First-principles data

1. amorphous InGaZnO4 with a low mass density of 5.24 g cm⁻³, O atom (bonded to 1 In and 2 Ga; 2.91 Å from the defect) at interstitial H (charge +1; as a hydroxyl; nearest metals Zn at 2.4 Å, In at 2.5 Å, In at 2.7 Å, In at 2.7 Å and Zn at 3.6 Å): r2SCAN meta-GGA (remark: not checked against measurements; a learned potential made the glass; without the cell's charged background, about 0.2 eV higher per unit of positive charge; with the core hole its sign may differ) O 1s binding energy shift in the initial-state approximation, relative to the O mean in the pristine film 0.48 eV, O 1s binding energy shift without final-state effects, relative to the same atom in the absence of the defect 0.01 eV